Simulation summary

B1 Pt2 (P6<sub>3</sub>/mmc) was studied in HSE, where its mean atomic volume equals 13 A^3/atom. Within rVV10, As5 B2 In3 (Imm2) is found to have a calculated energy gap of 0.0 eV. Hg3 Pb1 Se2 Te2 (Cm) was studied in GGA-PBEsol, where its mean distance between the Hg site and its first-shell neighbors equals 3.059 Å. Within AM05, Fe1 Ru1 Sc1 Ti1 (F-43m) is found to have a net spin moment of 0.0 μB per atom. Ag1 In1 Zn1 (F-43m) was studied in PET-OMAD-S (machine-learned potential), where its isotropic shear modulus μ (Hill approximation) equals 3.93 GPa, its isotropic Young's modulus in the Voigt–Reuss–Hill (VRH) scheme equals 11.56 GPa, its elastic constant C<sub>11</sub> equals 69.47 GPa, its elastic constant C<sub>12</sub> equals 65.47 GPa, its elastic constant C<sub>44</sub> equals 6.15 GPa and its Voigt-Reuss-Hill Poisson ratio ν<sub>VRH</sub> equals 0.471. Within r²SCAN, delafossite YCuO<sub>2</sub> (R-3m) (uniaxial strain ε = +2% along [11-20]) is found to have an ε(0) of 11. Within PET-MAD-S 1.6 (machine-learned potential), Cl3 Cs2 K1 (P-3m1) (remark: without LO-TO splitting) is found to have a top zone-centre optical mode of 163 cm⁻¹. Within HSE03+SOC, Nb1 Ti2 (I4/mmm) is found to have a mean atomic volume of 17 A^3/atom. Within GGA-PBEsol, Br1 Cl3 Ge1 Na2 (Amm2) is found to have a hole effective mass m<sub>h</sub>* harmonically averaged over directions of 1.620 m0, an isotropic shear modulus μ (Hill approximation) of 9.73 GPa, an isotropic Young's modulus in the Voigt–Reuss–Hill (VRH) scheme of 24.48 GPa, an ω<sub>max</sub>(Γ) of the simulation cell of 215.9 cm⁻¹, a Voigt-Reuss-Hill Poisson ratio ν<sub>VRH</sub> of 0.258 and a v<sub>L</sub> (polycrystal) of 3.261 km s⁻¹. O5 Ra3 S1 Sr3 (Cm) was studied in r²SCAN, where its mean atomic volume equals 22 A^3/atom. Within r²SCAN, Ir3 Ru1 Sc4 (Im-3m) is found to have a crystallographic density D<sub>x</sub> of 10.76 g/cm^3, a ⟨d<sub>NN</sub>⟩ of 2.780 Å, a lattice constant a of 6.421 Å, an average distance between Ir and its 8 nearest neighbours of 2.780 Å and an average distance between Ru and its 8 nearest neighbours of 2.780 Å. Within GGA-PBEsol, Ga1 Y3 Zn2 (P4/mmm) is found to have a minimum optical phonon frequency ω<sub>min</sub> at the Γ point (imaginary modes negative) of 83.50 cm⁻¹, a basal-plane ρ<sub>e</sub>-ph at room temperature of 53.41 micro-ohm cm, a phonon-induced electrical resistivity in the c direction at room temperature of 61.41 micro-ohm cm, an e-ph coupling constant of 0.533 and an electron mean free path at room temperature of 3.672 nm. Within GGA-PBEsol, Co1 Mn1 (Pmma) (pressurized to 8 GPa) is found to have a D(E) averaged from about 0.2 eV below to about 0.2 eV above E<sub>F</sub> of 0.935 states/eV per atom and a ⟨v<sub>F</sub>⟩ of 2.891 10⁵ m/s. ordered Mg<sub>0.2</sub>Zn<sub>0.8</sub>S<sub>0.4</sub>Se<sub>0.6</sub> (R3m) was studied in SG4, where its mean atomic volume equals 22 A^3/atom. Within r²SCAN, AuPN2 (I-42d) is found to have a mean atomic volume of 11 A^3/atom. Within PET-MAD-S 1.6 (machine-learned potential), Al4 As1 Ba2 Si3 (P-4m2) is found to have a mean atomic volume of 22 A^3/atom. NiZn3 (I4/mmm) was studied in r2SCAN+rVV10, where its mean atomic volume equals 12 A^3/atom. Within HSE06+D3(BJ), SrBi2O4 (C2/m) is found to have a calculated energy gap of 3.7 eV. ordered Al<sub>0.4</sub>Sc<sub>0.6</sub>N (C2/m) was studied in GGA-PBEsol, where its ε(0) equals 42. Br4 Si1 (I-42m) (pressurized to 4 GPa) was studied in G0W0+BSE, where its E<sub>b</sub> (lowest direct exciton) equals 1.019 eV and its n<sub>BSE</sub>(589 nm) equals 2.025. Within HSE, K1 Na1 O4 Os1 (I-4) is found to have a calculated lowest direct band-gap energy E<sub>dir</sub> of 2.724 eV. Au6 Pd1 Zn1 (I4/mmm) was studied in PET-MAD-S 1.6 (machine-learned potential), where its bulk modulus B equals 120 GPa. Al1 Cl2 I1 (C2/m) was studied in DFT-LDA (remark: without LO-TO splitting), where its top zone-centre optical mode equals 544 cm⁻¹. Within HSE, MgMn2P2 (P-3m1) (remark: doubtful) is found to have a ΔE<sub>f</sub> of -0.5 eV/atom. Mg2 O6 Sb1 Y1 (R3) was studied in r²SCAN, where its effective mass of electrons equals 0.45 m0. Within SevenNet-0 (machine-learned potential), C3 Hf2 V2 (I4/mmm) is found to have a bulk modulus B of 199 GPa. Within HISS+SOC, ordered Rb<sub>0.5</sub>Cs<sub>0.5</sub>AgAuP (C2) is found to have a calculated energy gap of 1.6 eV. Within GGA-PBEsol, Fe2Pd (Cmmm) is found to have a v<sub>L</sub> (polycrystal) of 5.242 km s⁻¹, a polycrystalline shear wave velocity of 2.360 km s⁻¹ and a Debye temperature Θ<sub>D</sub> from the average sound velocity of 340.2 K. Al2 Ga1 Ti1 (I4/mmm) was studied in r2SCAN-L, where its D(E) averaged from about 0.2 eV below to about 0.2 eV above E<sub>F</sub> equals 0.396 states/eV per atom and its ⟨v<sub>F</sub>⟩ equals 5.215 10⁵ m/s. Within DD-r2SCANH, Br1 Cl1 I4 (P1) is found to have a calculated energy gap of 2.6 eV. Hf3 Se2 (I4/mmm) was studied in rVV10 (remark: without LO-TO splitting), where its top zone-centre optical mode equals 184 cm⁻¹. Rb4Pt2S2TeSe (Cm) was studied in AK13 (remark: doubtful), where its hole effective mass m<sub>h</sub>* harmonically averaged over directions equals 1.790 m0.